First-principles data

We ran B3LYP-D4/C-PCM on the second transition state in the aqueous cleavage of the Si-O bond of Si(OSiH3)3-OSiH3 (a cluster model of SiO2) by HO2⁻ (keeping its O-O bond) (3 further explicit waters, etchant at 1 mol/L, associative path; at this point: Si-O breaks and H transfer) and found that its Si-O bond distance (bond to the leaving group) is 2.451 Å and its magnitude of the imaginary wavenumber is 137 cm⁻¹.

When a substitutional Au impurity at the Mg site in MgO (charge 0, spin 1/2, about D4h symmetry, nucleus: Mg with 6 O at 2.04 to 2.11 Å, 4.24 Å from the atom with the most spin, mean of 4 alike) is calculated with hybrid DFT (HSE06), the e²qQ/h for ²⁵Mg is -1.48 MHz, the asymmetry parameter η is 0.22, the Voronoi spin population of the atom is 0.007 electrons, the s-projected spin magnetization within the atom's PAW sphere is 0.001 electrons, the integrated p spin density inside the atomic PAW sphere is 0.002 electrons and the d contribution to the site's PAW-sphere spin magnetisation is 0.001 electrons.

We ran hybrid DFT (HSE06) on a missing S atom in molybdenite (MoS₂) (space group #194) (spin magnetic moments of 0 and 1 μB in charge states 0 and -1, respectively) (remark: may be a broken-symmetry spin state; such energies were too low in their lab check) and found that its vertical PL energy, conduction band electron captured by the defect at q = 0 is 0.51 eV, its E_opt (vertical), electron photoionization to the conduction band from charge -1 is 0.69 eV, its vertical transition energy for radiative hole capture, initial charge state -1 is 0.65 eV and its vertical excitation energy from the VBM to the defect level, initial charge state 0 is 0.83 eV.

When Al on Ga's site next to Mn on Ga's site in wurtzite GaN (space group P63mc) (charge -1, spin 5/2, about C1 symmetry, nucleus: Ga with 4 N at 1.90 to 1.96 Å, 3.2 Å from the atom with the most spin) is calculated with hybrid DFT (HSE06) (remark: the isotropic part lacks core polarization), the ⁶⁹Ga isotropic hyperfine coupling is 8.29 MHz and the Ga-69 dipolar hyperfine constant A_dip (A∥ = A_iso + 2A_dip) is 0.56 MHz.

When the gas-phase reaction Ru(cymene) + Si(OH)(NH2)3 → RuH(OSi(NH2)3)(cymene) (second reactant: a molecular model of a silanol on nitride; surface modeled: silicon nitride; cymene: p-cymene) is calculated with ωB97X-D3(BJ) (ωB97X-V for some structures) (remark: the new group bends back onto the metal, which a surface may not allow), the change in zero-point energy on reaction is 9.4 kJ mol⁻¹.

We ran LAK on r2SCAN geometries on an In atom (neighbours O at 2.06, 2.06, 2.10, 2.16 and 2.35 Å; nearest metal Ga at 3.17 Å; 6.18 Å from the defect) at an O vacancy (charge +1; the missing O was bonded to 1 In, 1 Ga and 2 Zn; nearest metals Ga at 2.0 Å, In at 2.1 Å, Zn at 2.7 Å, Zn at 2.8 Å and In at 3.3 Å) in InGaZnO₄ in a low-density amorphous state at 4.75 g/cm³ (remark: not checked against measurements; a learned potential made the glass; the isotropic part lacks core polarization; this form is never the stable one in HSE06) and found that its ¹¹⁵In isotropic hyperfine coupling constant is 77.4 MHz, its ¹¹⁵In hyperfine coupling tensor principal component (smallest in magnitude) is 74.8 MHz, its ¹¹⁵In A-tensor principal value (middle by absolute value) is 75.0 MHz and its ¹¹⁵In A-tensor principal value (largest by absolute value) is 82.5 MHz.

When a pair made of a substitutional Si impurity at the La site and a substitutional Y impurity at the La site in hexagonal La₂O₃ (space group #164) (charge +1, C1 but nearly Cs symmetry, local vibrational mode: the highest of 4, mainly a stretch of O-Si) is calculated with DFT (r2SCAN), the mode kinetic energy fraction on the defect Si is 0.47, the fraction of the mode's kinetic energy on one O atom 1.64 Å from the defect Si atom is 0.43, the proportion of the vibrational mode's kinetic energy carried by an O neighbour 1.66 Å away from the Si of the defect (greater share of 2 such neighbours) is 0.06, the KE(O)/KE(mode) for O at 1.66 Å from defect Si (lower ratio of 2 such atoms) is 0.02 and the vibration angle of the defect's Si atom with respect to the c-axis is 75 °.

When gaseous SiFBr (name: bromofluorosilylene) is calculated with G0W0@ωB97X-D3(BJ)//ωB97X-D3(BJ) (remark: not checked against measurements), the ionization energy of occupied level 7, counted from the highest, degenerate levels grouped is 24.3 eV and the ionization energy of occupied level 8, counted from the highest, degenerate levels grouped is 37.5 eV.